When O vacancy in monoclinic Dy2O3 (space group C2/m) (site 4i at 0.03 0 0.66) is calculated with HSE06 (remark: 4f levels left out), the double acceptor level (2−/1−) above E_v is 5.37 eV and the double acceptor level (2−/1−) below E_c is 0.19 eV.